At the r²SCAN level, CdZnO2 in Pmc21 (P1 order with 67% unlike pairs) shows an energy relative to the Cm order with 58% unlike pairs of -19.46 meV/atom.
At the PBE level, ZnMgTe2 in Cm shows an energy relative to the Cm order with 58% unlike pairs of 6.011 meV/atom.
According to rSCAN, InGaSb2 in Cm (Cm order with 54% unlike pairs) (remark: doubtful: it includes the strain energy of another functional's geometry) has an energy relative to the Cm order with 58% unlike pairs of 6.238 meV/atom.
At the r²SCAN level, Cs3Rb5O4 in Cm (Cm order with 42% unlike pairs) (remark: doubtful: it includes the strain energy of another functional's geometry) shows an energy relative to the Cm order with 58% unlike pairs of 0.335 meV/atom.
At the PBE level, Zn2Mg2S3Se in P1 (P1 order with 50% unlike pairs) (remark: doubtful: it relaxed to a cell whose proportions differ from the given one's by over 8%) shows an energy relative to the Cm order with 58% unlike pairs of 13.70 meV/atom.